Simulation summary

At the HSE06 on r2SCAN geometries level, an O atom (neighbours Ga at 1.85 Å (which has 4 O), Zn at 1.91 Å (3 O), Ga at 1.92 Å (3 O); 3.1 Å from the defect) at an O vacancy (charge +1; the missing O was bonded to 1 Ga and 2 Zn; nearest metals Ga at 1.8 Å, Zn at 2.6 Å, Zn at 2.8 Å, In at 3.0 Å and Ga at 3.7 Å) in low-density a-InGaZnO4 (ρ = 4.75 g/cm³) (remark: a learned potential made the glass; this form is never the stable one in HSE06) shows a N_s↑ − N_s↓ in the atom's PAW sphere of 0.011 electrons and a p-electron spin moment of the atom within its PAW sphere of 0.063 electrons.